Simulation summary

When near-interface Si_Al in an a-Al2O3/a-SiO2 stack (4.9 Å into the amorphous Al2O3 from interface 2, at a site bonded to 5 O) is calculated with TASK (remark: one site in one model; one charge is only metastable; the glass itself may hold the carrier; includes a wider rearrangement of the stack; involves a charge at which the stack's own anions bond to each other; the same calculation in HSE06 missed its lab check), the (+3/+1) charge transition level above the VBM of amorphous Al2O3 is -0.86 eV.

We ran hybrid DFT (HSE06) on an As vacancy near the interface of Al2O3 on an As-terminated In0.5Ga0.5As(001) surface (9.7 Å into the In0.5Ga0.5As from interface 1, the upper As-terminated (001) face of In0.5Ga0.5As against Al2O3, at a site bonded to 2 Ga + 2 In) (remark: one site in one model; one charge is only metastable; not converged with the cell's size; this method missed its lab check) and found that its (0/-1) charge transition level above the VBM of amorphous Al2O3 is 4.72 eV, its energy from the 0/-1 transition level up to the amorphous Al2O3 CBM is 0.72 eV, its (-1/-2) charge transition level above the VBM of In0.5Ga0.5As is 1.14 eV, its Ec − E(-1/-2), In0.5Ga0.5As is -0.62 eV, its (-1/-2) charge transition level above the VBM of amorphous Al2O3 is 5.20 eV and its energy from the -1/-2 transition level up to the amorphous Al2O3 CBM is 0.24 eV.